compound	space group	theory	alloy formation enthalpy from the P-4m2 parent compounds In2AsSb and Ga2AsSb [meV atom⁻¹]
InGaAsSb	Pmm2	r2SCAN	20.31